Computed values

compound & symmetry & system & theory & remark & result \\
\hline
SnGe7Te4 & Cm & - & HSE12s+SOC & doubtful: it includes the strain energy of another functional's geometry & energy of mixing ΔE$_{mix}$ (reference states: Sn$_2$Te and Ge$_2$Te, both in space group Cmcm) 25.70 meV/atom \\
rhombohedral Br$_6$Ga$_2$Ra & R3, rhombohedral & - & rVV10 & - & mean atomic volume 36 Å³ per atom \\
Na2LiCoH6 & P-3m1 & (11-20) surface, 7.5 Å film & HSE06 & - & surface formation energy 0.4 J m⁻² \\
tetragonal CoPTa$_4$ & P4/mcc, tetragonal & C dopant on a P site, 1 of 4 replaced & r2SCAN+rVV10 & - & N(E) within ~0.4 eV of E$_F$ 0.682 states/eV per atom \\
orthorhombic TaNbMoP$_3$ & #38 & neutral Ta$_{Mo}$, 30-atom simulation cell, with respect to the elemental phases & r2SCAN+SOC & doubtful: it includes the strain energy of another functional's geometry & E$_{form}$ -0.5 eV \\
monoclinic Ge$_2$In$_4$Sr$_3$ & C2/m, monoclinic & (0 1 0) facet, film 9.2 angstroms in thickness & PBEsol & - & N(E) within ~0.2 eV of E$_F$ 0.521 states/eV per atom \\
orthorhombic Cs$_2$S$_2$Se & Cmc2$_1$, orthorhombic & neutral Cs-site vacancy (site 1 of 2), supercell size: 40 atoms, reference: pure elements & r2SCAN+rVV10 & - & E$_{form}$ 3.3 eV \\
orthorhombic Hf$_2$O$_8$TiW & Immm, orthorhombic & (0 1 0) facet, film 10.0 angstroms in thickness & HSE06 & - & net magnetic moment μ 0.2 μ_B/atom \\